DFT results

Compound, Symmetry, System, Method, Remark, Anharmonic fundamental wavenumber without mode coupling [1/cm], First overtone ν_02 (anharmonic) [1/cm], Anharmonic fundamental ν_01 after H → D isotopic substitution [1/cm], ν(H)/ν(D) (anharmonic), Percentage change in wavenumber from harmonic to anharmonic [%]
zinc telluride (ZnTe), -, "nearest-neighbor Al_Zn–H_i pair, charge 0, C3v symmetry, local vibrational mode: the highest of 3, mainly a stretch of Al-H", r²SCAN, the neighbours' giving way would lower it by roughly 1%, 1732, 3407, 1255, 1.380, -3.3
tungstenite (tungsten(IV) sulfide), P63/mmc, "nearest-neighbor Va_W–H_i pair, 2H polytype, at the measured lattice, charge -2, Cs symmetry, local vibrational mode: the highest of 3, mainly a stretch of S-H", r²SCAN, -, 2440, 4754, 1776, 1.374, -4.9